DFT results

Calculations on an O atom (bonded to 1 In and 2 Ga at 1.85 to 2.42 Å) in non-crystalline In-Ga oxide of metal composition In:Ga = 1:5 (undefected host, quenched structure no. 1) with r2SCAN with semicore states (remark: such values missed their lab check; a learned potential made the glass; the sign means little, as η is near 1) yield a C_Q(¹⁷O) of -3.46 MHz.

With HSE06 on r2SCAN geometries, we obtain for an O atom (bonded to 3 Ga; 3.26 Å from the defect) at an O vacancy holding two H (charge 0; as two H on metals; the missing O was bonded to 2 Ga and 2 Zn; nearest metals Zn at 1.8 Å, Ga at 2.0 Å, Ga at 2.1 Å, Zn at 2.3 Å and Ga at 3.3 Å) in non-crystalline Ga-Zn oxide of metal composition Ga:Zn = 5:1 (remark: such values missed their lab check; a learned potential made the glass) a C_Q(¹⁷O) of 5.93 MHz.

With r2SCAN with semicore states, we obtain for an O atom (bonded to 3 In and 1 Zn at 2.04 to 2.24 Å) in low-density a-InGaZnO4 (ρ = 5.24 g/cm³) (undefected host, quenched structure no. 6) (remark: such values missed their lab check; a learned potential made the glass) a C_Q(¹⁷O) of 2.02 MHz.

With HSE06 on r2SCAN geometries, we obtain for an O atom (bonded to 4 In; 3.02 Å from the defect) at an O vacancy holding one H (charge +1; as H on metal; the missing O was bonded to 1 In, 1 Ga and 1 Zn; nearest metals Zn at 1.7 Å, In at 2.1 Å, Ga at 2.5 Å, Ga at 3.0 Å and Zn at 3.6 Å) in a-In–Ga–Zn–O with cation ratio In:Ga:Zn = 2:1:1 (remark: such values missed their lab check; a learned potential made the glass; includes a lasting rearrangement of the glass) a C_Q(¹⁷O) of -1.61 MHz.

With r²SCAN, we obtain for an O atom (bonded to 4 In; 3.11 Å from the defect) at an O vacancy holding two H (charge 0; as two H on metals; the missing O was bonded to 4 In; nearest metals In at 2.1 Å, In at 2.2 Å, In at 2.3 Å, In at 2.3 Å and In at 3.4 Å) in a-In–Ga–Zn–O with cation ratio In:Ga:Zn = 10:1:1 (remark: such values missed their lab check; a learned potential made the glass) a C_Q(¹⁷O) of 1.84 MHz and an asymmetry parameter η of the electric field gradient tensor of 0.85.

With HSE06 on r2SCAN geometries, we obtain for an O atom (bonded to 4 Zn; 3.77 Å from the defect) at an O vacancy (charge +2; the missing O was bonded to 1 In and 3 Zn; nearest metals Zn at 2.0 Å, Zn at 2.2 Å, In at 2.4 Å, Zn at 2.7 Å and Zn at 3.3 Å) in non-crystalline In-Zn oxide of metal composition In:Zn = 1:2 (remark: such values missed their lab check; a learned potential made the glass; includes a lasting rearrangement of the glass) a C_Q(¹⁷O) of 2.58 MHz.

With LAK on r2SCAN geometries, we obtain for an O atom (bonded to 4 In; 2.27 Å from the defect) at an O vacancy holding two H (charge +2; as one H on metal and a hydroxyl; the missing O was bonded to 4 In and 1 Zn; nearest metals Zn at 2.0 Å, In at 2.3 Å, In at 2.6 Å, In at 2.7 Å and In at 2.8 Å) in non-crystalline In-Zn oxide of metal composition In:Zn = 5:1 (remark: such values missed their lab check; a learned potential made the glass) a C_Q(¹⁷O) of -1.76 MHz.

With r²SCAN, we obtain for an O atom (bonded to 2 Ga and 2 Zn; 3.81 Å from the defect) at an O vacancy (charge 0; the missing O was bonded to 2 In, 1 Ga and 1 Zn; nearest metals In at 1.8 Å, In at 1.9 Å, Ga at 2.2 Å, Zn at 2.5 Å and Ga at 3.6 Å) in a-In–Ga–Zn–O with cation ratio In:Ga:Zn = 1:3:2 (remark: such values missed their lab check; a learned potential made the glass) a C_Q(¹⁷O) of -2.81 MHz and an asymmetry parameter η of the electric field gradient tensor of 0.63.

With LAK on r2SCAN geometries, we obtain for an O atom (bonded to 1 In and 2 Ga at 1.86 to 2.14 Å) in non-crystalline In-Ga oxide of metal composition In:Ga = 1:1 (undefected host, quenched structure no. 1) (remark: such values missed their lab check; a learned potential made the glass) a C_Q(¹⁷O) of 4.12 MHz.

With r2SCAN with semicore states, we obtain for an O atom (bonded to 3 In at 1.98 to 2.07 Å) in non-crystalline In-Ga oxide of metal composition In:Ga = 3:1 (undefected host, quenched structure no. 2) (remark: such values missed their lab check; a learned potential made the glass) a C_Q(¹⁷O) of 5.54 MHz.

Calculations on an O atom (bonded to 4 In at 2.11 to 2.36 Å) in a-In2O3 (undefected host, quenched structure no. 3) with r2SCAN with semicore states (remark: such values missed their lab check; a learned potential made the glass) yield a C_Q(¹⁷O) of -2.04 MHz.

Calculations on an O atom (bonded to 2 In and 1 Zn; 3.82 Å from the defect) at interstitial H (charge -1; as a hydroxyl; nearest metals Zn at 2.3 Å, Zn at 2.5 Å, In at 2.8 Å, In at 2.8 Å and Zn at 2.9 Å) in amorphous In-Ga-Zn oxide (In:Ga:Zn = 3:1:2) with LAK on r2SCAN geometries (remark: such values missed their lab check; a learned potential made the glass; it may ionize in a larger cell; metals trap two of the electrons, and in HSE06 such forms are almost never as stable as charge +1) yield a C_Q(¹⁷O) of 4.76 MHz.

With HSE06 on r2SCAN geometries, we obtain for an O atom (bonded to 2 Ga and 1 Zn; 3.12 Å from the defect) at an O vacancy (charge +2; the missing O was bonded to 1 Ga and 2 Zn; nearest metals Zn at 1.9 Å, Ga at 2.4 Å, Zn at 2.5 Å, Ga at 2.8 Å and Zn at 3.6 Å) in a-In–Ga–Zn–O with cation ratio In:Ga:Zn = 1:3:6 (remark: such values missed their lab check; a learned potential made the glass) a C_Q(¹⁷O) of 4.96 MHz.

Calculations on an O atom (bonded to 4 In; 2.71 Å from the defect) at an O vacancy (charge +2; the missing O was bonded to 3 In and 1 Ga; nearest metals In at 2.2 Å, In at 2.3 Å, In at 2.4 Å, Ga at 2.4 Å and In at 3.1 Å) in a-In–Ga–Zn–O with cation ratio In:Ga:Zn = 4:1:1 with r²SCAN (remark: such values missed their lab check; a learned potential made the glass) yield a C_Q(¹⁷O) of 3.48 MHz and an asymmetry parameter η of the electric field gradient tensor of 0.49.

With HSE06 on r2SCAN geometries, we obtain for an O atom (bonded to 1 Ga and 3 Zn; to 2 In and 2 Zn without the defect; 3.76 Å from the defect) at interstitial H (charge -1; as a hydroxyl; nearest metals In at 2.5 Å, In at 2.6 Å, In at 2.8 Å, Zn at 2.8 Å and Ga at 3.0 Å) in amorphous In-Ga-Zn oxide (In:Ga:Zn = 1:1:2) (remark: such values missed their lab check; a learned potential made the glass; metals trap two of the electrons, and in HSE06 such forms are almost never as stable as charge +1; includes a lasting rearrangement of the glass) a C_Q(¹⁷O) of -2.70 MHz.

With r²SCAN, we obtain for an O atom (bonded to 3 Ga at 1.84 to 1.90 Å) (the lower in coupling of 2 such) in a-Ga2O3 (undefected host, quenched structure no. 1) (remark: such values missed their lab check; a learned potential made the glass) a C_Q(¹⁷O) of 3.67 MHz and an asymmetry parameter η of the electric field gradient tensor of 0.45.

Calculations on an O atom (bonded to 2 In and 2 Ga; 2.57 Å from the defect) at an O vacancy (charge 0; the missing O was bonded to 3 In and 1 Ga; nearest metals In at 1.3 Å, Ga at 2.0 Å, In at 2.4 Å, In at 2.5 Å and Zn at 3.1 Å) in a-In–Ga–Zn–O with cation ratio In:Ga:Zn = 1:2:1 with HSE06 on r2SCAN geometries (remark: such values missed their lab check; a learned potential made the glass) yield a C_Q(¹⁷O) of 2.06 MHz.

Calculations on an O atom (bonded to 1 In, 2 Ga and 1 Zn; 3.42 Å from the defect) at interstitial H (charge +1; as a hydroxyl; nearest metals Ga at 2.2 Å, Ga at 2.5 Å, Ga at 2.7 Å, In at 2.8 Å and Ga at 3.3 Å) in a-In–Ga–Zn–O with cation ratio In:Ga:Zn = 2:2:1 with r²SCAN (remark: such values missed their lab check; a learned potential made the glass) yield a C_Q(¹⁷O) of 4.82 MHz and an asymmetry parameter η of the electric field gradient tensor of 0.64.

With LAK on r2SCAN geometries, we obtain for an O atom (bonded to 2 In and 2 Zn; 3.13 Å from the defect) at an O vacancy (charge 0; the missing O was bonded to 2 In and 2 Zn; nearest metals Zn at 1.6 Å, In at 2.0 Å, Zn at 2.1 Å, In at 2.3 Å and Zn at 3.4 Å) in non-crystalline In-Zn oxide of metal composition In:Zn = 1:1 (remark: such values missed their lab check; a learned potential made the glass; it may ionize in a larger cell; the sign means little, as η is near 1) a C_Q(¹⁷O) of 1.64 MHz.

Calculations on an O atom (bonded to 1 In, 1 Ga and 1 Zn; to 2 Ga and 1 Zn without the defect; 2.05 Å from the defect) at an O vacancy holding one H (charge +1; as H on metal; the missing O was bonded to 1 In, 1 Ga and 1 Zn; nearest metals In at 1.8 Å, Zn at 2.5 Å, Ga at 2.6 Å, In at 3.2 Å and Zn at 3.4 Å) in a-In–Ga–Zn–O with cation ratio In:Ga:Zn = 1:1:4 with LAK on r2SCAN geometries (remark: such values missed their lab check; a learned potential made the glass) yield a C_Q(¹⁷O) of -3.20 MHz.

Calculations on an O atom (bonded to 2 In and 1 Zn; 3.24 Å from the defect) at an O vacancy (charge 0; the missing O was bonded to 1 In, 1 Ga and 1 Zn; nearest metals Zn at 1.7 Å, In at 1.8 Å, Ga at 2.4 Å, Zn at 2.9 Å and In at 3.2 Å) in a-In–Ga–Zn–O with cation ratio In:Ga:Zn = 2:1:2 with HSE06 on r2SCAN geometries (remark: such values missed their lab check; a learned potential made the glass) yield a C_Q(¹⁷O) of 5.92 MHz.

With HSE06 on r2SCAN geometries, we obtain for an O atom (bonded to 1 In, 1 Ga and 2 Zn; 3.09 Å from the defect) at interstitial H (charge -1; as a hydroxyl; nearest metals Ga at 2.3 Å, Zn at 2.5 Å, Zn at 2.5 Å, Zn at 2.5 Å and Ga at 2.6 Å) in a-In–Ga–Zn–O with cation ratio In:Ga:Zn = 4:2:3 (remark: such values missed their lab check; a learned potential made the glass; it may ionize in a larger cell; metals trap two of the electrons, and in HSE06 such forms are almost never as stable as charge +1) a C_Q(¹⁷O) of 2.14 MHz.

Calculations on an O atom (bonded to 4 In; 3.26 Å from the defect) (the higher in coupling of 2 such) at interstitial H (charge +1; as a hydroxyl; nearest metals In at 2.4 Å, In at 2.6 Å, In at 2.7 Å, In at 2.7 Å and Ga at 2.9 Å) in non-crystalline In-Ga oxide of metal composition In:Ga = 2:1 with LAK on r2SCAN geometries (remark: such values missed their lab check; a learned potential made the glass) yield a C_Q(¹⁷O) of -1.83 MHz.

With r²SCAN, we obtain for an O atom (bonded to 2 In and 1 Zn; 3.32 Å from the defect) at interstitial H (charge -1; as H on metal; nearest metals Zn at 1.7 Å, Zn at 1.7 Å, Ga at 2.8 Å, Zn at 3.0 Å and In at 3.1 Å) in amorphous In-Ga-Zn oxide (In:Ga:Zn = 5:1:6) (remark: such values missed their lab check; a learned potential made the glass; usually not the lowest form at this charge) a C_Q(¹⁷O) of 4.48 MHz and an asymmetry parameter η of the electric field gradient tensor of 0.84.

With LAK on r2SCAN geometries, we obtain for an O atom (bonded to 1 Ga and 2 Zn; 3.12 Å from the defect) at interstitial H (charge +1; as a hydroxyl; nearest metals Ga at 2.4 Å, Zn at 2.5 Å, Zn at 2.5 Å, Ga at 2.7 Å and Ga at 2.8 Å) in non-crystalline Ga-Zn oxide of metal composition Ga:Zn = 2:1 (remark: such values missed their lab check; a learned potential made the glass) a C_Q(¹⁷O) of 5.39 MHz.